| crystal | system | method | remark | ΔBE(Ru 3d5/2) vs. the substrate peak [eV] | Ru 3d5/2 initial-state shift vs. the substrate line [eV] | final-state component of the Ru 3d5/2 CLS (referenced to the substrate line) [eV] |
|---|---|---|---|---|---|---|
| pristine RuAl(110) | surface Ru atom (bonded to H, 6 Al and 4 Ru, and to C of the adsorbate; 0.1 Å above the adsorbate-free surface's top heavy atom) beside reacted SiHMe3 (split into C2H6Si (on Ru), H (on Ru) and CH3 (on Ru)), θ = 1.00 nm⁻² | r2SCAN ΔSCF on r2SCAN+rVV10 geometries | its lab check passed, but had no case like this; other products may be lower | 0.14 | 0.22 | -0.08 |